DFT results

- Mg solute at the (10$\bar{1}$3)[1$\bar{2}$10] symmetrical tilt grain boundary in hcp Ru, Ru substitutional site, 2.3 Å off the boundary plane, 1 solute/0.67 nm²: DFT-r2SCAN (remark: this method missed its lab check) segregation energy from substitutional solution in bulk ruthenium (negative when the solute is bound) -0.31 eV